compound, symmetry, functional, density of states within about 0.2 eV of the Fermi energy [states/eV per atom], average vF [10⁵ m/s]
ZnHg2Pd, Pmm2, DFT (r2SCAN), 0.311, 9.603